* Br/Mo(110) at a coverage of 7.2 atoms/nm², recoil ejection of MoBr from the surface, whole MoBr group kicked away from the surface along its normal, ligands shared with neighbours included, 10 Mo-Mo, 1 Mo-Br and 2 Br-Mo surface bonds, Mo 2.07 Å below the topmost atom, 0.84 nm² slab cell at 0 K, single trajectory, 11.04 eV recoil: r2SCAN molecular dynamics MoBr height at 164.98 fs relative to its initial position 3.54 angstrom, MoBr height at 207.86 fs relative to its initial position 4.00 angstrom, MoBr height at 269.58 fs relative to its initial position 4.51 angstrom, MoBr height at 364.18 fs relative to its initial position 5.01 angstrom